Simulation summary

formula & space group & system & method & remark & ²⁷Al quadrupolar coupling constant [MHz] & ∫(ρ↑ − ρ↓) dV over the atom's Voronoi cell [electrons] \\
\hline
α-Al2O3 & R-3c & hydrogen–magnesium complex (H_i–Mg_Al), charge +1, spin 1/2, about C1 symmetry, nucleus: Al with 6 O at 1.83 to 1.99 Å, 1.88 Å from the atom with the most spin & r²SCAN on HSE06 geometries & this charge is never the stable one & -2.36 & -0.008 \\